| Formula | Symmetry | Case | Theory | Result |
|---|---|---|---|---|
| Al2Y | Fd-3m | interstitial N | r²SCAN | ΔV_rel, 192-site supercell 9.0 Å³; minimum interatomic distance between the defect atom and Al 1.87 Å; Q_Bader(N), defect atom -2.26 e |
| C | Fd-3m | B on C's site next to Mg on C's site, in its lowest form at each charge | DD-r2SCAN | relaxation volume (charge state +1, electron reservoir at the VBM) 10.6 Å³; V_rel (q = +1, EF = CBM) 11.5 Å³; slope of defect formation energy vs. (001) biaxial tensile strain, charge state +1, Fermi level at VBM -556 meV/%; strain derivative of the defect formation energy under uniaxial tension along [110], charge state +1, Fermi level at the VBM -275 meV/% |